First-principles data

HSE06 hybrid DFT run on substitutional N at the O site in a-InGaZnO with In:Ga:Zn = 3:2:1, parent site O, CN = 3: Ga (1.84 Å), In (2.08 Å), In (2.11 Å) (remark: a learned potential made the glass; not checked against measurements, and a related check on crystals missed; one site in one model) finished: ΔE_rxn of O vacancy filling (½N2 reference, charge 0 → -1, EF = EC, negative when favored) = 0.96 eV, ΔE_rxn of O vacancy filling (½N2 reference, charge +2 → -1, EF = EC, negative when favored) = 1.59 eV